Calculated properties

[r2SCAN+rVV10] SiO2(101) surface (α-cristobalite) bearing 4.9 OH/nm² as single silanols, reaction O-SiH2I* + H2O + H2O → O-SiH2(OH)* + HI + H2O (co-reactant's ligand exchange; following O-H* + SiH2I2 → O-SiH2I* + HI; the grafted Si is bonded to one O of the surface), 1.63 nm² slab cell: d(Si-O) of the new bond, product = 1.63 Å
[HSE06 on r2SCAN geometries] amorphous InGaZnO4 of low density (5.53 g/cm³), Zn atom (bonded to 4 O; 3.73 Å from the defect) at an O vacancy (charge +2; the missing O was bonded to 2 Ga and 3 Zn; nearest metals Zn at 2.1 Å, Ga at 2.2 Å, Zn at 2.4 Å, Zn at 2.4 Å and Ga at 2.8 Å) (remark: such values missed their lab check; a learned potential made the glass; includes a lasting rearrangement of the glass; the sign means little, as η is near 1): electric quadrupole interaction constant C_Q(⁶⁷Zn) = -17.5 MHz